{"formula": "(101) surface of α-cristobalite SiO2 with a single-silanol density of 4.9 nm⁻²", "case": "C atom (in C5H9N2, which has no bond to the surface; bonded to H and 2 N) of reacted 1,3-dimethylimidazol-2-ylidene (turned into C5H9N2 (with H from the slab, with no bond to the surface)), coverage 0.61 per nm²", "xc": "PBEsol ΔSCF on r²SCAN+rVV10 geometries", "remark": "its lab check passed, but had no case like this; other products may be lower", "core-level C 1s binding energy (from the vacuum level of the adsorbate-free surface, calibrated to one measured line) [eV]": 292.91}
{"formula": "adsorbate-free Ru(0001)", "case": "C atom (in C2H3O; bonded to 3 H and C) of reacted MeCHO (split into C2H3O (on Ru) and H (on Ru)), coverage 0.99 per nm²", "xc": "PBEsol ΔSCF on r²SCAN+rVV10 geometries", "remark": "other products may be lower", "core-level C 1s binding energy (from the Fermi level, calibrated to one measured line) [eV]": 284.36}